Simulation summary

Calculations on the band of the bend of OH bonded to Si (the higher in wavenumber of 2 such; one mode per cell) at the reacting site after the step Mg-O-H* + Hf(NMe2)4 → Mg-O-Hf(NMe2)3* + HNMe2 (earlier: MgCp2 binds at O-H and loses Cp as CpH, then H2O replaces the grafted group's Cp with OH, releasing CpH) on α-cristobalite SiO2(101) with 4.9 single silanols per nm² (1.6 nm² cell) with r2SCAN+rVV10 (remark: such values missed their lab check in r2SCAN+rVV10; the product may have lower forms) yield a wave number (harmonic) of 1185 cm^-1 and a ν̃_harm with H replaced by ²H of 869 cm^-1.